First-principles data

harmonic transition-state theory on r2SCAN+rVV10//rev-vdW-DF2 run on elementary step AlH2F* → AlHF* + H* at the Al/Co-terminated (110) surface of CoAl (remark: the same calculation in rev-vdW-DF2 missed its lab check on barriers; the slab's lower magnetic state isn't used) finished: log10(k_f/s⁻¹) at 200 °C = 13.0, log10(k_f/s⁻¹) at 300 °C = 13.1, log10(k_f/s⁻¹) at 400 °C = 13.1, base-10 logarithm of the per-site reverse rate constant in s⁻¹ at 300 °C and unit coverages = 11.7, base-10 logarithm of the reactive sticking coefficient at 300 °C = 0.0
r2SCAN+rVV10 run on N2H4 on 1 ML H-capped 4H-SiC(0001) (one H atop each top Si), coverage 1.02 per nm², intact finished: shortest non-bonded adsorbate H to surface H distance = 2.25 Å, largest change in N-H bond length on adsorption = 0.005 Å, largest Δr(N–N) upon adsorption = -0.002 Å
transition-state theory on r2SCAN+rVV10 run on amorphous HfO2 with 6.7 OH per nm², reaction O-H* + HfCp(NMe2)3 → O-Hf(C5H5)(NMe2)2* + HNMe2 (HfCp(NMe2)3 = (cyclopentadienyl)tris(dimethylamido)hafnium) at a full inhibitor layer of bis(dimethylamino)dimethylsilane (bound by SiMe2(NMe2)2 + H* → SiC4H12N* + C2H7N; 1.7 per nm²), less one molecule per cell,, 1.19 nm² cell, gas at 10 Pa (remark: not checked against measurements; from a constrained structure, not a true saddle; one patch of a glass that a learned potential made; with estimated vibrations) finished: log10 of the net rate per site in s⁻¹ at 150 °C, for this reaction in the absence of competing ones = 2.5, log10 of the net rate per site in s⁻¹ at 250 °C, for this reaction in the absence of competing ones = 1.4, log10 of the net rate per site in s⁻¹ at 350 °C, for this reaction in the absence of competing ones = 0.0
r2SCAN-D4/SMD//B3LYP-D4 run on aqueous-phase scission of the gallium–oxygen bond in Ga(OH)2(H2O)-OGa(OH)2(H2O) (a molecular model for Ga2O3) by the Cl⁻ ion, 3 further explicit waters, etchant at 1 mol/L, a path on which the metal first binds the new group (remark: this method missed its lab check; the change with temperature is unreliable; the metal has fewer neighbors than in many solids, so may react far more easily than its film; the metal may hold too few waters; ωB97M-V's barriers on metals are below measured ones; forms with a further bridge, which can be much lower, were left out) finished: lg(k/s⁻¹) per bond from Eyring theory at 80 °C and c(etchant) = 1 mol/L = 9.3